Computed values

crystal  system  functional  remark  ¹⁷O QCC (C_Q) [MHz]  electric-field-gradient (EFG) asymmetry η
a-InGaZnO$_4$ (cooling rate 270 K/ps)  O atom (bonded to 2 In and 1 Ga; to 2 In, 1 Ga and 1 Zn without the defect; 3.33 Å from the defect) at an O vacancy (charge +2; the missing O was bonded to 2 In, 1 Ga and 1 Zn; nearest metals In at 2.3 Å, Zn at 2.5 Å, In at 3.0 Å, Ga at 3.3 Å and Ga at 3.4 Å)  r2SCAN meta-GGA  such values missed their lab check; a learned potential made the glass; includes a lasting rearrangement of the glass  5.32  0.22